{"formula": "orthorhombic Sc3InAl2N6", "sg": "Pmmm, no. 47", "case": "neutral N_{i} defect, 48-atom supercell, elemental reference states", "xc": "HSE", "remark": "doubtful: it includes the strain energy of another functional's geometry", "defect formation energy [eV]": 2.9}
{"formula": "tetragonal LaCdGa2Al4", "sg": "P4/mmm, no. 123", "xc": "GGA-PBEsol", "bulk modulus [GPa]": 72}
{"formula": "orthorhombic CaPtH4 (001) surface", "sg": "Immm, no. 71", "case": "10.2 Å thick film", "xc": "HSE", "electron affinity χ [eV]": 4.3}
{"formula": "monoclinic InGa3Al2P6", "sg": "C2, no. 5", "xc": "PBEsol+D3(BJ)", "harmonic mean of the directional hole effective masses [m_0]": 0.243}
{"formula": "Pt7Cu", "sg": "Fm-3m", "case": "Pd substituting for Cu, 1 in 4", "xc": "MACE-MPA-0 (machine-learned potential)", "substitution energy [eV]": 0.5}
{"formula": "rhombohedral Co3Ga3Ge", "sg": "R-3m, no. 166", "case": "neutral V_{Ge} defect, 28 atoms/cell", "xc": "HSE", "DOS within ~0.4 eV of EF [states/eV per atom]": 0.282, "degree of spin polarisation around EF [%]": 11.76, "cell spin magnetic moment [μ_B]": 6.019, "maximum atom-resolved spin moment [μ_B]": 0.676}
{"formula": "tetragonal SnGeSi4", "sg": "I-4m2, no. 119", "case": "neutral V_{Si} defect (next to 2 Ge and 2 Si), 30 atoms/cell", "xc": "r²SCAN", "mean outward NN displacement Δr around the defect [Å]": -0.222, "largest displacement of a host atom [Å]": 0.325}
{"formula": "rhombohedral In4SnSe8", "sg": "R3m, no. 160", "case": "I_{Se} defect (next to 3 In), on 1 of 16 sublattice sites", "xc": "GGA-PBEsol", "substitution energy [eV]": -0.5}
{"formula": "rhombohedral Al4N2PAs", "sg": "R3m, no. 160", "case": "neutral As_{Al} defect (site 4 of 4), 32-atom supercell, elemental reference states", "xc": "SevenNet-0 (machine-learned potential)", "defect formation energy [eV]": 2.8}
{"formula": "tetragonal HfIr2In (100) surface", "sg": "I4/mmm, no. 139", "case": "6.4 Å thick film", "xc": "r2SCAN+D3(BJ)+SOC", "work function φ [eV]": 4.3}
{"formula": "monoclinic TaMoSe3Te", "sg": "Cm, no. 8", "case": "sheet, number of layers: 2", "xc": "r2SCAN+D3(BJ)", "remark": "doubtful", "work function φ [eV]": 5.2}
{"formula": "tetragonal ordered AlAs0.75Sb0.25", "sg": "I-42m, no. 121", "xc": "DSH", "calculated largest eigenvalue gap in the neighborhood of the Fermi level [eV]": 1.846, "calculated E_gap (HOMO-LUMO) [eV]": 1.846}